First-principles data

reduced-density amorphous InGaZnO4 (ρ = 5.24 g cm⁻³), O atom (neighbours Ga at 1.84 Å (which has 4 O), Zn at 1.85 Å (3 O), Zn at 1.90 Å (3 O); 2.82 Å from the defect) at an O vacancy (charge 0; the missing O was bonded to 1 In and 3 Zn; nearest metals Zn at 1.8 Å, In at 1.9 Å, Zn at 2.3 Å and Zn at 2.7 Å) by DFT (r2SCAN) (remark: not checked against measurements; a learned potential made the glass; with the core hole its sign may differ) => initial-state contribution to the O 1s binding energy shift from the average over O atoms in the defect-free film 0.25 eV, O 1s binding energy shift in the initial-state approximation, relative to the same atom without the defect 0.74 eV